Simulation summary

Within r2SCAN, a three-N-backbonded Ga dangling bond plus SH near the interface between SiO2 and the polar faces of GaN (0.7 Å into the GaN from interface 1, the Ga face, (0001), of GaN against SiO2) (remark: one site in one model; the passivant also bonds to other atoms; its depth differs with its charge; this method missed its lab check) is found to have a S-H bond length (charge state 0) of 1.402 Å, a harmonic S-H stretch wavenumber (charge state 0) of 1864 cm-1 and a harmonic S-D stretch wavenumber (charge state 0) of 1338 cm-1.